Computed values

| formula | symmetry | method | result |
|---|---|---|---|
| YMgCo2Ge2 | P-3m1 | r2SCAN | Y 4d PDOS per atom integrated over occupied states 2.2; occupied Y 4d band center relative to the Fermi level -2.39 eV; Co 3d PDOS per atom integrated over occupied states 8.0; occupied Co 3d band center relative to the Fermi level -1.84 eV; Ge 4s PDOS per atom integrated over occupied states 1.5; occupied Ge 4s band center relative to the Fermi level -9.25 eV |
| CoFe2Y | No. 166 | r2SCAN | free-carrier plasma frequency 3.14 eV; vF,rms 3.57 ×10⁵ m/s; product of electrical resistivity ρ and carrier mean free path λ 19.8 ×10⁻¹⁶ Ω m²; minimum plasma energy ħω_p 2.89 eV; maximum plasma frequency 3.26 eV; resistivity scaling figure of merit ρλ for the best axis 18.1 ×10⁻¹⁶ Ω m² |
| Mo6W5Zr | No. 71 | r2SCAN | volume per atom 16.1 Å3/atom |
| Au3Sr5Ba | No. 10 | r2SCAN | Ba 5p PDOS per atom integrated over occupied states 6.0; occupied Ba 5p band center relative to the Fermi level -14.52 eV; Au 5d PDOS per atom integrated over occupied states 9.9; occupied Au 5d band center relative to the Fermi level -4.92 eV |